Simulation summary

crystal; space group; functional; plasma frequency [eV]; rms Fermi velocity [×10⁵ m/s]; resistivity times mean free path [×10⁻¹⁶ Ω m²]; lowest plasma frequency [eV]; highest plasma frequency [eV]; resistivity times mean free path along best axis [×10⁻¹⁶ Ω m²]
trigonal Zr8Sn2C3N3; P-3m1, No. 164; r2SCAN; 3.48; 5.05; 21.6; 2.54; 3.87; 17.8
orthorhombic YScGa; Pnma, No. 62; r2SCAN; 2.06; 2.67; 33.0; 1.61; 2.67; 20.6